Formula & Symmetry & Theory & Elastic constant C44 [GPa] & Poisson's ratio (Hill average) & Longitudinal speed of sound in a polycrystal [km/s] & Transverse speed of sound in a polycrystal [km/s] & Elastic Debye temperature [K] \\
\hline
chalcopyrite AgAlS$_2$ & - & DFT-r2SCAN & 23.82 & 0.369 & 5.015 & 2.288 & 277.5 \\
tetragonal Ca$_2$Ir$_2$GaSi & P4mm, no. 99 & MACE-MPA-0 (machine-learned potential) & 31.24 & 0.275 & 4.091 & 2.278 & 275.8 \\